When a Zn atom (bonded to 4 O at 1.96 to 2.03 Å) in amorphous Ga-Zn oxide (Ga:Zn = 1:2) (defect-free, quenched sample 4) is calculated with r²SCAN (remark: such values missed their lab check; a learned potential made the glass), the ⁶⁷Zn NQCC (C_Q) is -13.4 MHz and the EFG asymmetry parameter η is 0.61.